Simulation summary

Formula & Space group & Theory & Cell volume per atom [Å³/atom] \\
\hline
CNSOF5 & Pnma & r²SCAN+rVV10 & 12.8 \\
Al2ZnSe2S2 & No. 5 & r²SCAN+rVV10 & 22.1 \\
MnCu15Lu16O48 & No. 1 & r²SCAN+U & 10.8 \\
ordered Nb3In0.5Al0.5 & No. 200 & r2SCAN & 18.1 \\
Sn3Rb2O7 & No. 2 & r2SCAN & 17.1 \\
Sm2C2Te & No. 12 & HSE06 & 21.1 \\
OsTa8 & No. 148 & r2SCAN & 17.5 \\
La2Ni3Zn & R-3m & revTPSS & 16.8 \\